Computed values

With ωB97X-D3(BJ), we obtain for the protonolysis reaction MoF5(g) + H2O2(g) → Mo(OOH)F4(g) + HF(g) a R_Mo–F (reacting bond in reactant 1) of 1.81 angstrom, a Mayer bond order (MBO) of the reactive Mo–F bond in the first reactant of 0.96, a net charge on the Mo atom in reactant 1 by Hirshfeld partitioning of 1.08 e, a R_H–O (reacting bond in reactant 2) of 0.97 angstrom and a second-reactant Mayer bond order for the H–O bond that undergoes reaction of 0.98.
With ωB97X-V, we obtain for the TS of the ligand exchange MoF5(g) + SiH2Cl2(g) → MoHF4(g) + SiHCl2F(g) (on the doublet surface) a bond-breaking Mo···F distance of 2.07 angstrom, a Mo-F Mayer bond order (breaking bond) of 0.38, a bond-breaking Si···H distance of 1.70 angstrom, a Si-H Mayer bond order (breaking bond) of 0.43, a r_Mo–H (forming bond) of 1.84 angstrom and a forming-bond Mo-H Mayer BO of 0.53.
Calculations on the product complex of the gas-phase ligand exchange MoO2F2 + Al(N(CH3)2)3 → MoO2(N(CH3)2)F + Al(N(CH3)2)2F (singlet) with ωB97X-D3(BJ) yield a Mo–F distance (bond broken in the reaction) of 4.34 angstrom, a Mayer bond order (MBO) of the Mo–F bond cleaved during the reaction of 0.00, an Al–N distance (bond broken in the reaction) of 3.77 angstrom, a Mayer bond order (MBO) of the Al–N bond cleaved during the reaction of 0.00, a Mo-N bond distance (bond that forms during the reaction) of 1.91 angstrom and a Mayer bond order for the molybdenum–nitrogen bond established in the course of the reaction of 1.07.
With ωB97X-D3(BJ), we obtain for the protonolysis reaction MoF6(g) + HBr(g) → MoBrF5(g) + HF(g) a R_Mo–F (reacting bond in reactant 1) of 1.82 angstrom, a Mayer bond order (MBO) of the reactive Mo–F bond in the first reactant of 0.97, a net charge on the Mo atom in reactant 1 by Hirshfeld partitioning of 1.15 e, a R_H–Br (reacting bond in reactant 2) of 1.42 angstrom and a second-reactant Mayer bond order for the H–Br bond that undergoes reaction of 0.99.